KTl₃Bi₂O₂(BO₃)₂ (P1, #1)
functional: r²SCAN
atomic volume: 18.1 A^3/atom

fcc Hg, (1 0 0)-oriented surface
functional: r²SCAN
E_vac − E_F: 4.58 eV
lab value: Hg (solid): work function = 4.49 eV (bulk, stated for liquid or solid)

Ge₂ClF₃ (P2₁2₁2₁, #19)
functional: r²SCAN+rVV10
E_f: -1.88 eV per atom

VCo3Cu (R-3m), (0001) surface
functional: r²SCAN
E_vac − E_F: 4.97 eV

Si₃N₄ (C2/m, #12)
functional: r²SCAN
modulus of rigidity (G): 99 GPa
Young's modulus (Y): 235 GPa
lab value: Si3N4 (phase not stated): shear modulus = 120 GPa (cutting-tool ceramic), Young's modulus = 310 GPa (bulk)

ordered Cd₀.₉₃₇₅Zn₀.₀₆₂₅SeS (R3, #146)
functional: r²SCAN
E_f: -0.46 eV per atom

TaPt3 (Pmmn), (010) surface
functional: r²SCAN
surface formation energy: 2.00 J m⁻²

Ca₁₀FeMo₉O₄₀ (I4̄, #82)
functional: r²SCAN+U
remark: the magnetic order is undecided
largest local moment: 1.48 μ_B
saturation magnetisation μ_0M_s: 0.03 T
min(E_non-FM) − E_FM: 0.0 meV per magnetic atom

MgTe (P42/mnm), (100) surface
functional: r²SCAN
surface formation energy: 0.27 J m⁻²

TiFeRuSi (F-43m)
functional: the study of doping limits (r²SCAN, against HSE06's band edges)
lowest Fermi level attainable by p-type doping, referenced to the VBM: -0.54 eV
n-type doping limit below the CBM: 0.64 eV

Ba₂La₁₂PdTe₁₃ (R3̄, #148)
functional: r²SCAN+rVV10
remark: the magnetic order is undecided
magnetic moment per atom: 0.04 μB per atom

RbAlTiO₄ (Pna2₁, #33)
functional: r²SCAN+rVV10
magnetic moment per atom: 0.00 μB per atom

CsAlGeO₄ (Pna2₁, #33)
functional: r²SCAN
E_f: -2.48 eV per atom

FePt₂Be (P4/mmm, #123)
functional: r²SCAN
density: 14.96 g/cc
E_hull (compound itself excluded from the hull): -2 meV/atom
atomisation energy per atom: 5.52 eV per atom
Fermi-level density of states: 0.34 per eV per atom

Cr₃MnFe₄Al₈Si₈ (Cmm2, #35), (0 1 0)-oriented surface
functional: r²SCAN
surface formation energy: 1.64 J m⁻²

BaZnAs₂ (Pnma, #62)
functional: HSE06
theoretical energy band gap: 0.00 eV